First-principles data

crystal & space group & case & functional & shortest interatomic distance d(W–W) at the highest stress for pairs that were neighbours before straining [Å] & length of the longest original W–W bond at the stress maximum [Å] \\
\hline
W & #229 & constant hydrostatic P = 4 GPa, tension ∥ [100], other σ$_{ij}$ relaxed, σ and ε referenced to the state under P alone & r2SCAN meta-GGA & 2.8 & 3.63 \\